Calculated properties

rVV10 run on Al1 Ga1 Se3 (#36) finished: m_e* = 0.12 m_e
MACE-MPA-0 (machine-learned potential) run on Y2Zr2Ir4AlGa (C222) finished: highest zone-center phonon frequency of the computed cell = 320.6 1/cm
PET-OMAD-S (machine-learned potential) run on WMoPt2 (I4/mmm) (remark: without LO-TO splitting) finished: highest-frequency Γ mode without LO–TO splitting = 213 1/cm
DFT (r2SCAN) run on ZrSnPtSe6 (Cm) finished: computed band gap = 0.90 eV
hybrid DFT (HSE06) run on Se1 Zn1 finished: computed band gap = 2.44 eV; vs experiment: band gap = 2.82 eV (zincblende, 0 K)
hybrid DFT (HSE06) run on Al2 F6 Mo1 Na1 (#225) finished: frequency of the lowest Γ-point optical mode (negative values denote imaginary frequencies) = -134.7 1/cm
hybrid DFT (HSE06) run on Bi1 Hf2 Na1 O6 (#146), +3% strain along the [11-20] axis, no transverse cell relaxation finished: computed band gap = 4.57 eV
hybrid DFT (HSE06) run on MgPd2Ag (P4/mmm) finished: average DOS within approximately ±0.2 eV of the Fermi level = 0.160 states/eV per atom, average v_F = 10.56 10⁵ m/s